Simulation summary

compound, symmetry, case, theory, remark, surface energy σ [J m-2]
(1 1 0)-oriented SiTe2 surface, I-42d, slab thickness = 11.1 Å, GGA-PBE, doubtful: it includes the strain energy of another functional's geometry, 0.37
(0 1 0)-oriented WNbO4 surface, Cmmm, slab thickness = 7.0 Å, PET-MAD-S 1.6 (machine-learned potential), -, 1.34